Simulation summary

[DFT (PBEsol)] RuNi2Cd (Fm-3m): calculated band-gap energy = 0.00 eV
[DFT (PBE)] tantalum vanadium oxide TaV3O8 (Pmmm, #47): DOS within ~0.4 eV of EF = 0.542 states/eV per atom, spin polarization near EF = 93.78 %, maximum atom-resolved spin moment = 1.373 μ_B
[BLYP] W2CO (P-6m2): DOS within ~0.2 eV of EF = 0.510 states/eV per atom, average band velocity magnitude at EF = 5.344 10⁵ m/s
[PBE+D3(BJ)] cadmium zinc sulfide CdZn2S3 (I-4m2, #119), -1% biaxial strain parallel to (001): total energy per atom referenced to zero strain = 1.061 meV atom⁻¹, average in-plane stress (tensile positive) = -0.725 GPa